DFT results

gaseous PtI3
functional: ωB97M-V//PBE0-D3(BJ)
ground-state multiplicity: 2

gaseous Cr(PF3)3⁻, anion of: tris(trifluorophosphine)chromium
functional: ωB97M-V//ωB97X-D3(BJ)
remark: a ground state's spin is unsure
ground-state spin multiplicity (2S + 1): 6

gaseous TaH3⁺, cation of: tantalum trihydride
functional: ωB97M-V//ωB97X-D3(BJ)
ground-state spin multiplicity (2S + 1): 2

gaseous MoCl2(CO), name: carbonyldichloromolybdenum
functional: ωB97M-V//ωB97X-D3(BJ)
remark: a ground state's spin is unsure
ground-state spin multiplicity (2S + 1): 5

gaseous SiH3N(CH2)(CH3)
functional: ωB97M-V//ωB97X-D3(BJ)
spin multiplicity of the ground state: 2

gaseous Mo(CH3C(CH2)(CH3)N)((CH3)3CN)(N(CH3)2)2
functional: ωB97M-V//ωB97X-D3(BJ)
remark: a species has a lower, rearranged form
spin multiplicity of the ground state: 2

gaseous RuI2(CO)2⁺, cation of: dicarbonyldiiodoruthenium
functional: ωB97M-V//ωB97X-D3(BJ)
ground-state spin multiplicity (2S + 1): 2

gaseous Rh(C5Me5)(C2H4)⁺, cation of: (ethylene)(pentamethylcyclopentadienyl)rhodium
functional: ωB97M-V//ωB97X-D3(BJ)
ground-state spin multiplicity (2S + 1): 2

gaseous ZrMeCl⁺, cation of: chloro(methyl)zirconium
functional: ωB97M-V//ωB97X-D3(BJ)
ground-state spin multiplicity (2S + 1): 2

gaseous MoCl(CO), name: carbonylchloromolybdenum
functional: ωB97M-V//ωB97X-D3(BJ)
ground-state spin multiplicity (2S + 1): 6

gaseous P(NMe2)2⁻, anion of: bis(dimethylamido)phosphorus
functional: ωB97M-V//ωB97X-D3(BJ)
ground-state spin multiplicity (2S + 1): 1

gaseous PtO(OH)⁻, anion of: hydroxooxoplatinum
functional: ωB97M-V//ωB97X-D3(BJ)
ground-state spin multiplicity (2S + 1): 3